Calculated properties

Cu4Al(10-11) slab (R-3m), 6.8 Å thick film | GGA-PBEsol | workfunction 4.34 eV
Al2GaPAs2 (Imm2) | HSE06@PBE | calculated lowest direct band-gap energy E_dir 2.282 eV
ordered CdSe0.5Te0.5(11-20) slab (P3m1), 4.5 Å thick film | HSE06@PBE | calculated lowest direct band-gap energy E_dir 2.858 eV
NaSbTe2(11-20) slab (R-3m), 10.9 Å thick film | LDA (remark: doubtful: it includes the strain energy of another functional's geometry) | surface energy per unit area 0.51 J m-2